Simulation summary

1. amorphous-phase InGaZnO4, Ga atom (bonded to 5 O; to 6 O without the defect; 2.31 Å from the defect) at an O vacancy (charge 0; the missing O was bonded to 1 In and 3 Ga; nearest metals Ga at 1.8 Å, Ga at 2.3 Å, Ga at 2.3 Å, In at 2.4 Å and Ga at 3.6 Å): HSE06 on r²SCAN geometries (remark: such values missed their lab check; a learned potential made the glass; it may ionize in a larger cell) C_Q(⁷¹Ga) 16.9 MHz